Calculated properties

crystal	symmetry	case	functional	remark	result	expt.
Hg3Zn3S4Se2	Pmm2	point defect Li_Zn (site 3 of 3), 1 in 6	r2SCAN+rVV10	-	substitution energy 0.2 eV	-
cassiterite (SnO2)	-	(101)-oriented surface, 10.7 Å film	HSE12	-	calculated band gap 2.7 eV	SnO2 (P42/mnm): band gap 3.6 eV (n-type)
Hf3Si2 (hafnium silicide)	P4/mbm	point defect Sn_Si, 1 in 12	HSE06	-	substitution energy 1.6 eV	-
ordered GaAs0.8Sb0.2	I-4m2	(100)-oriented surface, 4.1 Å film	HISS	-	calculated band gap 1.9 eV	-
LaCo2Ga5	Immm	(100) surface, 4.0 Å film	r2SCAN+rVV10	-	density of states within about 0.2 eV of the Fermi level 0.648 states/eV per atom	-
intermetallic Mg2GaAl2	P2/m	(001)-oriented surface, 20.7 Å film	PET-OMAD-S (machine-learned potential)	doubtful	surface energy 1.0 J/m²	-
YIr2P2 (yttrium iridium phosphide)	-	(100) surface slab, about 8 Å thick (on the ordered crystal's own axes)	HSE06	-	work function 4.3 eV	-
Sr4CaB3PN5	P4/mmm	close pair	LDA	doubtful: it includes the strain energy of another functional's geometry	interaction energy of the pair (negative for attraction) 1.983 eV	-
Pt2Al	Pnma	-	vdW-DF2	-	density of states within about 0.4 eV of the Fermi level 0.358 states/eV per atom	-
intermetallic ScAgCuIn	F-43m	(110)-oriented surface, 9.2 Å film	AM05	-	density of states within about 0.2 eV of the Fermi level 0.596 states/eV per atom	-
intermetallic CrIr5RhPd	P4/mmm	-	r2SCAN	-	density of states within about 0.4 eV of the Fermi level 0.937 states/eV per atom; spin polarisation near the Fermi level 16.84 %; largest spin moment on one atom 2.392 μB; energy of mixing from CrRh6Pd and CrIr6Pd in the P4/mmm structure 11.26 meV/atom	-
intermetallic Ag6ZnGa5	C2/m	-	r2SCAN	-	density of states within about 0.4 eV of the Fermi level 0.305 states/eV per atom	-